* Br₆MnPdTl₂ (C2/m, No. 12): r²SCAN+U+rVV10 volume 28 Å³/atom
* Ac₄N₂SeTe₂ (C2/m, No. 12): r²SCAN+rVV10 volume 30 Å³/atom
* Br₂Cl₄Rb₂Sn (I4/mmm, No. 139): r²SCAN+rVV10 volume 30 Å³/atom
* CsOsP₂Rh (I-4m2, No. 119): r2SCAN volume 23 Å³/atom